{"formula": "an As vacancy near the interface of HfO2 on GaAs(110)", "case": "3.1 Å into the GaAs from interface 1, the upper (110) face of GaAs against HfO2, at a site bonded to 4 Ga", "xc": "HSE06", "remark": "one site in one model; a metastable level; the defect moves or rebonds away from this site; this method missed its lab check", "ε_vert(+1→0) − E_VBM(GaAs) [eV]": 1.34, "energy gained by relaxing the defect in charge state 0 from the geometry of charge state +1 [eV]": 0.55, "ε_vert(0→+1) − E_VBM(GaAs) [eV]": 0.09, "energy gained by relaxing the defect in charge state +1 from the geometry of charge state 0 [eV]": 0.70, "mass-weighted structural difference between the equilibrium geometries in charge states +1 and 0 [amu^½ Å]": 6.0}